Calculated properties

[r2SCAN on HSE06 geometries] diamond cubic Si [Fd-3m], Ge on Si's site next to interstitial Cr, charge +1, spin 5/2, about C2v symmetry, nucleus: Si with 3 Si at 2.33 to 2.41 Å, 1 Ge at 2.46 Å and 1 Cr at 2.49 Å, 2.49 Å from the atom with the most spin, mean of 2 alike: Voronoi atomic spin population ρ = 0.104 electrons